Calculated properties

compound & space group & system & functional & remark & result \\
\hline
α-quartz SiO2 & P3221 & Zr on Si's site next to a vacancy of O, charge +1, spin 1/2, about C1 symmetry, nucleus: O with 2 Si at 1.61 Å, 3.77 Å from the atom with the most spin & HSE06 hybrid DFT & this charge is never the stable one & isotropic ¹⁷O hyperfine coupling a -2.22 MHz; axial ¹⁷O hyperfine coupling b (A∥ = a + 2b) -0.53 MHz; quadrupole coupling eQVzz/h of ¹⁷O -5.17 MHz; field-gradient asymmetry η 0.27; net spin on the atom (in its Voronoi cell) 0.004 electrons; net p spin on the atom (in its PAW sphere) 0.002 electrons \\
α-aluminum oxide & R-3c, rhombohedral & F$_\text{O}$, charge 0, spin 1/2, about C2 symmetry, nucleus: O with 4 Al at 1.82 to 2.03 Å, 1.99 Å from the atom with the most spin, mean of 2 alike & r2SCAN on HSE06 geometries & this charge is never the stable one; in a test radical the isotropic part was over 25% off the all-electron value & isotropic ¹⁷O hyperfine coupling a -158 MHz; axial ¹⁷O hyperfine coupling b (A∥ = a + 2b) -9.80 MHz \\
m-hafnia & - & (H$_\text{i}$–C$_\text{O}$) defect complex, charge 0, spin 1/2, on the O site with 3 Hf at a mean 2.08 Å, about C1 symmetry, nucleus: O with 4 Hf at 2.16 to 2.28 Å, 2.88 Å from the atom with the most spin & PBEsol on HSE06 geometries & this charge is never the stable one & isotropic ¹⁷O hyperfine coupling a -9.03 MHz; axial ¹⁷O hyperfine coupling b (A∥ = a + 2b) -3.78 MHz; net spin on the atom (in its Voronoi cell) 0.026 electrons \\
monoclinic IGZO (InGaZnO$_4$) & P2/m, monoclinic & Va$_\text{Zn}$, Ga and Zn ordered in rows, charge -1, spin 1/2, about Cs symmetry, nucleus: O with 1 Zn at 2.02 Å and 3 In at 2.15 to 2.19 Å, 2.71 Å from the atom with the most spin & DD-PBE0 on HSE06 geometries & this charge is never the stable one & isotropic ¹⁷O hyperfine coupling a -3.87 MHz; axial ¹⁷O hyperfine coupling b (A∥ = a + 2b) -10.8 MHz; net spin on the atom (in its Voronoi cell) 0.058 electrons \\